Simulation summary

| Formula | Symmetry | Case | Theory | Remark | Result |
|---|---|---|---|---|---|
| Gd2Nb2O7P | P1 | middle impurity pair | PBEsol+U | doubtful: it includes the strain energy of another functional's geometry | energy of the pair relative to the two isolated defects -3.501 eV |
| AgF11FeZr2 | C2/m | yttrium on the zirconium site (Y_Zr), 1 out of 4 | PBEsol+DMFT | - | largest lasting magnetic moment of any d shell in the paramagnetic regime 3.888 μ_B; largest equal-time local magnetic moment of any d shell 3.902 μ_B |
| AsGa6In2Sb7 | P1 | magnesium on the indium site (Mg_In) (site 2 of 2), 1 out of 6 | HSE06 | - | computed electronic gap between occupied and empty levels 0.000 eV |
| NiRuSi3W | R3m | - | LDA | - | computed lowest direct band-gap energy E_dir 0.368 eV |
| Sn4TeS7 | - | sheet | HISS+SOC | doubtful | E_vac − E_CBM 5.34 eV |
| Sc5Sb4Se | Immm | (100) surface, 8.1 Å film | LDA | - | DOS within ~0.2 eV of EF 0.489 states/eV per atom |
| AgMg4Rh | P4/mmm | zinc on the silver site (Zn_Ag), 1 out of 4 | SCAN | doubtful | DOS within ~0.4 eV of EF 0.303 states/eV per atom |
| Mn5Ni | P-62m | - | r2SCAN | without LO-TO splitting | highest optical phonon frequency at Γ 300 cm-1 |
| AlB2-type B2Mn | - | - | PBEsol+DMFT | - | largest lasting magnetic moment of any d shell in the paramagnetic regime 1.829 μ_B; largest equal-time local magnetic moment of any d shell 2.504 μ_B |
| AgNi2Sc | P4/mmm | lutetium on the scandium site (Lu_Sc), x_Lu = 12.5% | PBEsol | doubtful: differences from other cells or methods may come from unequal k-meshes, smearings or other settings | DOS within ~0.4 eV of EF 0.397 states/eV per atom |
| Au6In | P4/mmm | lead on the indium site (Pb_In), 1 out of 4 | PBEsol | - | DOS within ~0.4 eV of EF 0.320 states/eV per atom |
| Mg2Cd4ZnSe7 | R3m | neutral Cd vacancy (site 3 of 4), 42-atom cell, from the pure elements | MS0 | doubtful: it includes the strain energy of another functional's geometry | E_f 3.46 eV |